According to DFT-r2SCAN, substitutional Mg on the Si site in β-Si3N4 (neutral charge state, spin magnetic moment 2 μB) (remark: the force constants are rough; sensitive to a small gap between the defect's levels) has a stretching force constant between Mg and N (the 2 nearest N) of 11.9 eV/Å², a stretching force constant between Mg and N (the 3rd nearest N) of 10.2 eV/Å² and a stretching force constant between Mg and N (the 4th nearest N) of 9.4 eV/Å².